First-principles data

Ir₂InO₆ [P3̄1m]
functional: DFT (r2SCAN)
remark: doubtful: the cell's symmetry or starting geometry may have kept it from a lower structure
density of states within about 0.2 eV of the Fermi level: 0.371 states/eV per atom
spin polarisation near the Fermi level: -81.98 %
largest spin moment on one atom: 0.743 μB

YbCuAs₂ (100) surface [P4/nmm], slab thickness = 5.8 Å
functional: DFT (r2SCAN)
remark: doubtful
density of states within about 0.2 eV of the Fermi level: 1.672 states/eV per atom

BaMgGaSn₂ (100) surface [I4̄m2], slab thickness = 4.7 Å
functional: MS0
density of states within about 0.2 eV of the Fermi level: 0.883 states/eV per atom

VPt5Ni6 [Immm], (001) surface, 16.9 Å film
functional: DFT (r2SCAN)
density of states within about 0.2 eV of the Fermi level: 1.357 states/eV per atom

Mg₃PdZn (001) surface [C2/m], slab thickness = 11.3 Å
functional: hybrid DFT (HSE06)
density of states within about 0.2 eV of the Fermi level: 0.380 states/eV per atom

Ta₅Mo₄ (100) surface [I4/mmm], slab thickness = 14.5 Å
functional: DFT (r2SCAN)
density of states within about 0.2 eV of the Fermi level: 0.760 states/eV per atom

TiTaMoAl [P4mm]
functional: rev-vdW-DF2
density of states within about 0.2 eV of the Fermi level: 0.514 states/eV per atom
mean Fermi velocity: 3.068 10⁵ m/s

Mg₃Y₃Pt₂Al (101̄0) surface [P6̄2m], slab thickness = 12.9 Å
functional: hybrid DFT (HSE06)
remark: doubtful
density of states within about 0.2 eV of the Fermi level: 0.603 states/eV per atom

TiNb₂Cu (110) surface [P4mm], slab thickness = 4.6 Å
functional: DFT (r2SCAN)
density of states within about 0.2 eV of the Fermi level: 1.022 states/eV per atom

NbIr₂ (101) surface [I4₁/amd], slab thickness = 7.7 Å
functional: DFT-PBEsol
density of states within about 0.2 eV of the Fermi level: 0.792 states/eV per atom

SrInAlGe₂ [P3m1]
functional: DFT (LDA)
density of states within about 0.2 eV of the Fermi level: 0.132 states/eV per atom

copper germanide (100) surface [I4/mmm], slab thickness = 7.3 Å
functional: hybrid DFT (HSE06)
density of states within about 0.2 eV of the Fermi level: 0.236 states/eV per atom